First-principles data

Crystal  Symmetry  Case  Theory  Remark  Result
ordered Sr₀.₅Ca₀.₅PbTe₀.₅Se₀.₅S  Pm, no. 6  -  r2SCAN meta-GGA  -  cell volume per atom 29.3 A^3/atom
La₂AgAl₇ intermetallic  P4mm, no. 99  -  HSE06 hybrid DFT  -  bulk elastic modulus 77 GPa
CsScO₂ (cesium scandium oxide)  P4/nmm, no. 129  -  HSE06 hybrid DFT  -  theoretical lowest direct bandgap 5.183 eV
AtH₂Na₃  I4/mmm, no. 139  (001) biaxial strain, ε = -1%  WC  -  theoretical lowest direct bandgap 3.532 eV
BHg₂LiSe₄  I4̄, no. 82  (001) biaxial strain, ε = -3%  PBE0  without LO-TO splitting  maximum zone-center phonon frequency (no LO-TO splitting) 608 1/cm
ordered In₀.₂Al₀.₈P  Imm2, no. 44  shear strain of +4.5% between the [100] and [001] directions  r2SCANh  -  theoretical lowest direct bandgap 2.216 eV
MoAs  P-6m2  -  r2SCAN meta-GGA  -  average DOS within approximately ±0.4 eV of the Fermi level 0.454 states/eV per atom; Voigt–Reuss–Hill shear modulus 117.4 GPa; isotropic Young's modulus in the Voigt–Reuss–Hill (VRH) scheme 293.6 GPa; C11 295.0 GPa; C12 108.7 GPa; C13 145.1 GPa
Br₂Cl₄Cs₂Hf  C2/m, no. 12  -  PET-OMAD-S (machine-learned potential)  -  cell volume per atom 31.6 A^3/atom
ordered In₀.₅GaAl₀.₅O₃  P1, no. 1  -  DFT (PBEsol)  -  Voigt–Reuss–Hill shear modulus 73.81 GPa; isotropic Young's modulus in the Voigt–Reuss–Hill (VRH) scheme 195.1 GPa; maximum phonon frequency at Γ (simulation cell) 740.1 1/cm; energy of mixing ΔE_mix (reference states: In₃AlO₆ and Ga₃AlO₆, both in space group R3̄) 23.16 meV per atom; ν (Hill average) 0.322; longitudinal wave speed cL in a polycrystal 6.837 km/s
Y₂AuPd intermetallic  Fm3̄m, no. 225  -  r2SCAN meta-GGA  -  ΔEf -0.91 eV atom⁻¹
Br₂CdClRb  P2₁/m, no. 11  (001) biaxial strain, ε = -0.75%  LAK  -  theoretical band gap Eg 3.84 eV
Sc₄PdNi₂Cu intermetallic  R3̄m, no. 166  (101̄0) biaxial strain, ε = +1%  DFT (PBEsol)  -  lowest optical phonon frequency at Γ (imaginary shown as negative) 72.30 1/cm
CGe₇  Pm, no. 6  -  DFT (PBEsol)  -  polycrystalline shear wave velocity 3.072 km/s; Debye temperature derived from elastic moduli 375.3 K
ordered In₀.₅Al₀.₅P  P4̄m2, no. 115  (110) biaxial strain, ε = +1%  r2SCAN meta-GGA  -  cell volume per atom 23.1 A^3/atom
HfSn₂Se₆ (hafnium tin selenide)  R3̄, no. 148  uniaxial ε_[112̄0] = +3.6%, ε⊥ = 0  vdW-DF-cx  -  average DOS within approximately ±0.2 eV of the Fermi level 0.156 states/eV per atom
ordered In₀.₅Al₀.₂₅Ga₀.₂₅S  Cm, no. 8  (010) biaxial strain, ε = -0.5%  DFT-LDA  -  theoretical lowest direct bandgap 1.525 eV
AuO₂Rb₅Te  P4/mmm, no. 123  with the lattice vectors of Rb₅AgO₂Te  DFT (PBEsol)  without LO-TO splitting  maximum zone-center phonon frequency (no LO-TO splitting) 577 1/cm
Se₄Sn₂TaTe₂  P3m1, no. 156  -  LDA (VWN)  -  average DOS within approximately ±0.2 eV of the Fermi level 0.412 states/eV per atom
Ta₃GaC (tantalum gallium carbide)  Cmcm, no. 63  -  PET-OMAD-S (machine-learned potential)  -  ΔEf -0.55 eV atom⁻¹
PdAgZn2  Fm-3m  -  DFT (PBEsol)  -  C44 76.34 GPa; direction-averaged ωp 8.803 eV; orientationally averaged ρλ figure of merit 7.569 10⁻¹⁶ Ω m²; ν (Hill average) 0.401
defect chalcopyrite CdGa₂Te₄  -  with the lattice vectors of MgGa₂Te₄  revPBE0  -  theoretical band gap Eg 2.61 eV
B₃NP₂  P3m1, no. 156  -  DFT (PBEsol)  -  lowest optical phonon frequency at Γ (imaginary shown as negative) 136.6 1/cm
HfGeO4  C2221  -  HSE06 hybrid DFT  -  theoretical lowest direct bandgap 6.214 eV
RbKMgO2  I4mm  -  DFT (PBEsol)  -  conduction-band effective mass 0.41 m_e
ordered BaTe₀.₆S₀.₂Se₀.₂  Cm, no. 8  shear strain of +5.4% between the [001] and [010] directions  PET-OMAD-S (machine-learned potential)  -  ΔE vs. the undeformed cell 9.483 meV per atom; τ 1.487 GPa
AsGa₃N₃Sb  P3m1, no. 156  -  DFT (PBEsol)  -  ΔEf -0.30 eV atom⁻¹
Cd₅HgTe₆ (cadmium mercury telluride)  P3m1, no. 156  -  Stillinger-Weber (force field)  -  bulk elastic modulus 43 GPa
Cl₂FRb  P4/mmm, no. 123  +0.5% [100] uniaxial strain  vdW-DF-C09  -  theoretical lowest direct bandgap 2.055 eV
SrCaCuAl intermetallic  Cm, no. 8  -  HSE12  -  average DOS within approximately ±0.4 eV of the Fermi level 0.620 states/eV per atom
Fe₃Co₄Ge₂ (iron cobalt germanide)  P3̄m1, no. 164  -  PET-OMat-S (machine-learned potential)  without LO-TO splitting  maximum zone-center phonon frequency (no LO-TO splitting) 250 1/cm
NiO₂ (nickel oxide)  P6₃mc, no. 186  (0001) biaxial strain, ε = +1.5%  PET-OMat-S+D3(BJ) (machine-learned potential)  -  cell volume per atom 10.2 A^3/atom
BiGe₂NbO₆  R3, no. 146  -  r2SCAN+rVV10  -  cell volume per atom 15.8 A^3/atom